A Ga-on-Si substitution in Cu2 Mg1 S2 Se2 Si1 (space group #42) (sublattice concentration 1/4) was studied in optPBE-vdW (remark: doubtful: it includes the strain energy of another functional's geometry), where its substitution energy equals -0.1 eV.

A (110)-oriented surface of Al1 Ga2 In1 Se6 (space group #15) (slab thickness = 8.4 Å) was studied in HSE12, where its theoretical lowest direct bandgap equals 2.574 eV.

Within LAK, As1 La4 N3 (space group #221) is found to have a theoretical bandgap of 0.3 eV.

Within r2SCAN+D3(BJ), a Bi-on-Te substitution in Ga2 S2 Te1 (space group #109) (sublattice concentration 1/8) is found to have a substitution energy of 1.2 eV.

Within r²SCAN, the (110) surface of Zr3Co2Cu (space group P4/mmm) (6.7 Å film) is found to have an E_vac − EF of 3.7 eV.

A neutral Zn vacancy in ScHfRhZn (space group F-43m) (32-atom cell, from the pure elements) was studied in r2SCAN+SOC (remark: doubtful: it includes the strain energy of another functional's geometry), where its E_form equals 1.0 eV.

Within GGA-PBEsol, a Sb-on-Si substitution in C2 Nb4 Si1 (space group #63) (sublattice concentration 1/6) is found to have a substitution energy of 2.1 eV.

A Cd-on-Au substitution in Au3 Nb1 Te4 (space group #215) (sublattice concentration 1/12) was studied in GGA-PBEsol, where its substitution energy equals 0.6 eV.